First-principles data

r2SCAN + Landauer transport gives the Σ77 (8-23)[11-2] symmetric tilt grain boundary in CsCl-type IrAl (remark: this method missed its lab check on pure metals' clean boundaries; may not be converged) a specific resistance of 6.18 fΩ m², a mean electron reflection probability of 65.9 % and a Landauer conductance per area of 0.1066 ×10¹⁵ S/m².
ωB97M-V//ωB97X-D3(BJ) predicts that gaseous BHF (name: fluorohydridoboron) has a B 2p share of the extra electron's orbital in the relaxed anion of 52 %, a B 2s share of the extra electron's orbital in the relaxed anion of 29 %, a F 2p share of the extra electron's orbital in the relaxed anion of 6 %, a H 1s share of the extra electron's orbital in the relaxed anion of 5 %, a share of the extra electron's orbital in the relaxed anion that lies outside the free atoms' occupied shells of 8 % and a root-mean-square radius of the extra electron's orbital in the relaxed anion of 1.8 Å.
RPBE//rev-vdW-DF2 predicts that the reaction Al(N(CH3)2)3* → Al(N(CH3)2)2* + N(CH3)2* on Al-terminated γ-TiAl(110) (remark: this method puts whole depositions too far uphill) has a reaction energy (each species adsorbed separately) of -0.44 eV.
HSE06 predicts that tetragonal (P42/nmc) ZrO<sub>2</sub> doped with Nb on 12.5% of the cation sites and charge-compensating vacancies on 3.12% of the cation sites (zero external stress, random alloy modelled by one Zr<sub>27</sub>Nb<sub>4</sub>O<sub>64</sub> SQS) (remark: not checked against measurements; the tetragonal cell is distorted, and is tetragonal only on average) has a theoretical band gap (counting any defect levels) of 4.8 eV.
PBE0-D3(BJ)/SMD//B3LYP-D4 gives the aqueous cleavage of the Si-C bond of Si(OH)3-CH2NH2 (a cluster model of a low-k film, as made or after a plasma) by acid hydrolysis with H3O⁺ (3 further explicit waters, etchant at 1 mol/L, associative path) (remark: this method missed its lab check) a Gibbs energy of the reactant complex relative to the separated reactants (25 °C) of -46.6 kJ/mol, a Gibbs energy of the first transition state relative to the separated reactants (Si-O forms, 25 °C) of -0.5 kJ/mol, a Gibbs energy of the intermediate relative to the separated reactants (adduct, 25 °C) of -2.2 kJ/mol, a Gibbs energy of the second transition state relative to the separated reactants (Si-C breaks and 2 H transfers, 25 °C) of 113.6 kJ/mol and a Gibbs energy of the product complex relative to the separated reactants (25 °C) of -150.0 kJ/mol.
DD-r2SCAN predicts that interstitial ruthenium (Ru<sub>i</sub>) in α-alumina (M<sub>tot</sub> = 1 μ_B at q = +3, M<sub>tot</sub> = 0 μ_B at q = +2, metastable state at q = +2) (remark: such values missed their lab check) has a relaxation energy (charge +3, from the geometry of charge +2) of 1.13 eV, a Huang Rhys factor (charge +3, from the geometry of charge +2) of 13, an effective phonon energy (charge +3, along the +3/+2 configuration coordinate) of 79 meV, a relaxation energy (charge +2, from the geometry of charge +3) of 1.15 eV, a Huang Rhys factor (charge +2, from the geometry of charge +3) of 13 and an effective phonon energy (charge +2, along the +3/+2 configuration coordinate) of 79 meV.
PBEsol (partly with r2SCAN force constants) + T-matrix and Boltzmann transport gives a substitutional strontium impurity at the magnesium site (Sr<sub>Mg</sub>) in cubic magnesium oxide (MgO) in Fm-3m (electrically neutral, 1x10^20 defects/cc) (remark: the same calculation in r2SCAN missed its lab check) a lattice thermal conductivity at 200 K of 56.4 W/(m K), a lattice thermal conductivity at 400 K of 30.2 W/(m K) and a lattice thermal conductivity at 600 K of 20.2 W/(m K).
DD-r2SCAN predicts that a substitutional nitrogen impurity at the oxygen site (N<sub>O</sub>) in cuprite (cuprous oxide) (most stable geometry for each charge state) (remark: not checked against measurements) has a transition level above valence band (0/-1) of 0.59 eV, a pressure coefficient of the transition level's height above the valence band (0/-1) of -4 meV/GPa and a pressure coefficient of the transition level's depth below the conduction band (0/-1) of 25 meV/GPa.